Task: estimate the r²SCAN result for Cl at the Σ5 (001) twist grain boundary in fcc Rh (1.38 solute atoms per nm²) (remark: this method missed its lab check).
Answer: energy change on moving the solute from its most stable bulk Rh site to the most stable segregation site (negative if bound) -1.54 eV

Task: estimate the RPBE result for H diffusion along the coincidence interface of Rh(111) with Al-terminated α-Al2O3(0001) (lattices matched 3:1 by surface cells, in-plane rotation 30°, Al$_2$O$_3$ lattice strained to fit by -2.2% and -2.2%) (remark: the same calculation in r2SCAN missed its lab check; an idealized interface; the cell's two interfaces act on each other across the thin layer).
Answer: solute segregation energy from the preferred site in bulk rhodium (negative for binding) -0.02 eV